Simulation summary

1. homogeneous gas reaction in which WO(CH₃)Cl₃ and Al(CH₃)₃ swap ligands to yield WO(CH₃)₂Cl₂ and Al(CH₃)₂Cl: ωB97X-D3(BJ) S(products) − S(reactants) at 298 K and 1 bar 1.4 J/(mol K), zero-point energy correction to the reaction enthalpy 5.0 kJ/mol
2. homogeneous gas reaction in which Mo(CH₃)₂F₄ and Al(CH₃)₃ swap ligands to yield Mo(CH₃)₃F₃ and Al(CH₃)₂F: ωB97X-D3(BJ) S(products) − S(reactants) at 298 K and 1 bar 2.7 J/(mol K), zero-point energy correction to the reaction enthalpy 5.7 kJ/mol
3. the gas-phase protolysis HfCl3F + HF → HfCl2F2 + HCl: ωB97X-D3(BJ) S(products) − S(reactants) at 298 K and 1 bar 7.0 J/(mol K), zero-point energy correction to the reaction enthalpy -4.5 kJ/mol
4. gas-phase proton-transfer reaction NbH₃Cl₂ + H₂ → NbH₄Cl + HCl: ωB97X-D3(BJ) S(products) − S(reactants) at 298 K and 1 bar 32.6 J/(mol K), zero-point energy correction to the reaction enthalpy 1.9 kJ/mol
5. the gas-phase ligand exchange TaH2(CH3)Cl2 + AlH3 → TaH3Cl2 + AlH2(CH3): ωB97X-D3(BJ) S(products) − S(reactants) at 298 K and 1 bar 25.8 J/(mol K), zero-point energy correction to the reaction enthalpy 2.0 kJ/mol
6. the gas-phase protolysis PtF6 + N2H4 → Pt(NH2NH)F5 + HF: ωB97X-D3(BJ) (remark: a species has a lower, rearranged form) S(products) − S(reactants) at 298 K and 1 bar 16.0 J/(mol K), zero-point energy correction to the reaction enthalpy -11.0 kJ/mol
7. the gas-phase protolysis Rh(CH2CHCH2)(CO)2 + CH3CH2OH → Rh(CH3CH2O)(CO)2 + CH3CHCH2: ωB97X-D3(BJ) S(products) − S(reactants) at 298 K and 1 bar 11.8 J/(mol K), zero-point energy correction to the reaction enthalpy -6.1 kJ/mol
8. gas-phase abstraction W((CH3)3CN)2(N(CH3)2)2 + OH → W((CH3)3CN)2(CH3NCH2)(N(CH3)2) + H2O: ωB97X-D3(BJ) S(products) − S(reactants) at 298 K and 1 bar 24.1 J/(mol K), zero-point energy correction to the reaction enthalpy -4.7 kJ/mol